| Crystal | Space group | Case | Theory | Remark | Result | experimental value |
|---|---|---|---|---|---|---|
| Al2NAs | P3m1, no. 156 | - | DFT (PBE) | - | enthalpy of formation -0.5 eV/atom | - |
| PdNi2 | P-3m1 | - | EAM (force field) | - | min. optical phonon freq. at Γ (imag. as negative) 83.93 1/cm | - |
| ordered Sn0.5Si0.5O2 | I4_1md, no. 109 | -1.2% (001) biaxial strain | DFT (PBEsol) | - | electron band mass 0.28 m₀ | - |
| GaIn2AlN4 | Cm, no. 8 | [010], [100] shear strain component = +0.75% | DFT (PBE) | - | electron band mass 0.10 m₀ | - |
| TiMnLa2S6 | Fm-3m, no. 225 | - | DFT (PBEsol) | - | density of states N(E) averaged over approximately EF ± 0.2 eV 0.428 states/eV per atom; degree of spin polarisation around EF -18.02 %; highest spin magnetic moment among all atomic sites 2.692 μ_B | - |
| Ti8C5 | R-3m, no. 166 | - | DFT (PBEsol) | - | volume 12 Å3/atom | - |
| Li3InAs2Mo2O14 | P-1, no. 2 | - | MACE-MPA-0 (machine-learned potential) | - | compression modulus 67 GPa | - |
| Pb2Sr2As3Cl3 | Cm, no. 8 | - | DFT (PBE) | - | enthalpy of formation -1.1 eV/atom | - |
| VSnN2F2 | Pm, no. 6 | - | DFT (PBEsol) | - | enthalpy of formation -1.2 eV/atom | - |
| ordered InSe0.5S0.5 | P-3m1, no. 164 | - | RPBE+D3 | without LO-TO splitting | highest phonon wavenumber at q = 0 (without LO–TO splitting) 267 1/cm | - |
| NiFeB2 | Amm2, no. 38 | +2% strain along [010], no Poisson relaxation | r2SCAN meta-GGA | - | magnetization M 0.4 μB/atom | - |
| AlB2-type NbB2 | P6/mmm | +1.2% biaxial strain in the (0001) plane | DFT (PBEsol) | - | density of states N(E) averaged over approximately EF ± 0.2 eV 0.324 states/eV per atom; avg. Fermi velocity vF 8.338 10⁵ m/s; strain-induced change in total energy 4.481 meV/atom; average in-plane stress (tensile positive) 6.862 GPa | - |
| TlYSSe | R3m, no. 160 | - | MACE-MPA-0 (machine-learned potential) | - | min. optical phonon freq. at Γ (imag. as negative) 42.17 1/cm | - |
| Al2BiScO6 | R32, no. 155 | - | MACE-MPA-0 (machine-learned potential) | - | enthalpy of formation -2.7 eV/atom | - |
| MoWTa2Se8 | P3m1, no. 156 | -3% (0001) biaxial strain | PBE+D3(BJ) | - | density of states N(E) averaged over approximately EF ± 0.4 eV 0.392 states/eV per atom; strain-induced change in total energy 26.72 meV/atom; average in-plane stress (tensile positive) -7.147 GPa | - |
| GaP | Fm-3m, no. 225 | at the lattice parameters of InP | DFT (PBE) | - | density of states N(E) averaged over approximately EF ± 0.2 eV 0.672 states/eV per atom; avg. Fermi velocity vF 7.312 10⁵ m/s | - |
| Ag3Hg3P2 | Pmmm, no. 47 | - | SevenNet-0 (machine-learned potential) | - | min. optical phonon freq. at Γ (imag. as negative) -78.80 1/cm | - |
| In6PAs5 | Cm | - | GFN1-xTB (tight binding) | - | volume 28 Å3/atom | - |
| TiLaSi | I4_1md, no. 109 | - | DFT-LDA | - | enthalpy of formation -0.3 eV/atom | - |
| AlN | - | - | HSE03 | - | calculated Eg^dir 5.162 eV | band gap 6.2 eV (wurtzite, 298 K) |
| TiTaGe2 | Pmm2 | +2% biaxial strain in the (100) plane, other dimensions held | DFT (PBEsol) | doubtful | strain-induced change in total energy 12.89 meV/atom | - |
| BaCsI3 | Pm-3m, no. 221 | - | DFT (PBEsol) | - | electron band mass 0.38 m₀ | - |
| ordered Mg0.5Zn0.5O | I4_1/amd, no. 141 | - | DFT (PBEsol) | - | volume 10 Å3/atom | - |
| ZrAlN2 | P-3m1, no. 164 | - | PET-OMat-S (machine-learned potential) | without LO-TO splitting | highest phonon wavenumber at q = 0 (without LO–TO splitting) 628 1/cm | - |